MgPb2S2Se (11-20) [P3m1, No. 156], 6.1 Å film / r2SCAN+rVV10 / ionization energy 4.85 eV